Computed values

compound & space group & method & result \\
\hline
NbRb$_{2}$I$_{4}$Cl$_{2}$ & No. 12 & r²SCAN+rVV10 & electron density of states mass 3.9 m_e; effective density of conduction states at 300 K 2e+20 per cm³; distance to the next conduction band of its spin 0.07 eV; hole mass 6.7 m_e; hole density of states mass 8.6 m_e; effective density of valence states at 300 K 6.4e+20 per cm³ \\
InPbNaF$_{6}$ & No. 102 & DFT (r2SCAN) & electron density of states mass 3.8 m_e; effective density of conduction states at 300 K 1.9e+20 per cm³; distance to the next conduction band 0.00 eV; hole mass 3.0 m_e; hole density of states mass 15 m_e; effective density of valence states at 300 K 1.5e+21 per cm³ \\
CoRuF6 & R-3 & r²SCAN+U & electron density of states mass 19 m_e; effective density of conduction states at 300 K 2e+21 per cm³; distance to the next conduction band of its spin 0.00 eV; hole mass 27 m_e; hole density of states mass 18 m_e; effective density of valence states at 300 K 1.9e+21 per cm³ \\
EuLiB$_{3}$S$_{6}$ & No. 9 & DFT (r2SCAN) & electron density of states mass 4.3 m_e; effective density of conduction states at 300 K 2.2e+20 per cm³; distance to the next conduction band of its spin 0.04 eV; distance to the conduction bottom of the other spin 0.09 eV; hole density of states mass 32 m_e; effective density of valence states at 300 K 4.6e+21 per cm³ \\
IrNa$_{3}$O$_{4}$ & No. 65 & DFT (r2SCAN) & electron density of states mass 11 m_e; effective density of conduction states at 300 K 8.8e+20 per cm³; distance to the next conduction band of its spin 0.01 eV; hole mass 2.9 m_e; hole density of states mass 2.5 m_e; effective density of valence states at 300 K 1e+20 per cm³ \\
silicon dioxide & No. 15 & DFT (r2SCAN) & electron density of states mass 0.54 m_e; effective density of conduction states at 300 K 1e+19 per cm³; distance to the next conduction band 2.25 eV; hole mass 4.1 m_e; hole density of states mass 5.9 m_e; effective density of valence states at 300 K 3.6e+20 per cm³ \\
Ga$_{2}$InCl$_{7}$ & No. 33 & r²SCAN+rVV10 & electron density of states mass 4.1 m_e; effective density of conduction states at 300 K 2.1e+20 per cm³; distance to the next conduction band 0.00 eV; hole mass 2.1 m_e; hole density of states mass 2.0 m_e; effective density of valence states at 300 K 7.2e+19 per cm³ \\
NaScB$_{4}$H$_{16}$ & No. 63 & DFT (r2SCAN) & electron density of states mass 2.8 m_e; effective density of conduction states at 300 K 1.2e+20 per cm³; distance to the next conduction band 0.00 eV; hole mass 4.2 m_e; hole density of states mass 3.5 m_e; effective density of valence states at 300 K 1.7e+20 per cm³ \\
ordered TlTe$_{0.5}$S$_{1.5}$ & No. 62 & r²SCAN+rVV10 & electron density of states mass 1.5 m_e; effective density of conduction states at 300 K 4.8e+19 per cm³; distance to the next conduction band 0.06 eV; hole mass 0.73 m_e; hole density of states mass 0.90 m_e; effective density of valence states at 300 K 2.1e+19 per cm³ \\
PH4At & P4/nmm & r²SCAN+rVV10 & electron density of states mass 1.0 m_e; effective density of conduction states at 300 K 2.5e+19 per cm³; distance to the next conduction band 0.00 eV; hole mass 1.5 m_e; hole density of states mass 2.7 m_e; effective density of valence states at 300 K 1.1e+20 per cm³ \\
MoW$_{3}$Te$_{2}$Se$_{6}$ & No. 156 & r²SCAN+rVV10 & electron density of states mass 1.3 m_e; effective density of conduction states at 300 K 3.9e+19 per cm³; distance to the next conduction band 0.26 eV; hole mass 0.91 m_e; hole density of states mass 1.9 m_e; effective density of valence states at 300 K 6.5e+19 per cm³ \\
Mg$_{2}$Cs$_{2}$Te$_{2}$Se & No. 12 & r²SCAN+rVV10 & electron density of states mass 0.27 m_e; effective density of conduction states at 300 K 3.4e+18 per cm³; distance to the next conduction band 0.57 eV; hole mass 2.3 m_e; hole density of states mass 4.3 m_e; effective density of valence states at 300 K 2.2e+20 per cm³ \\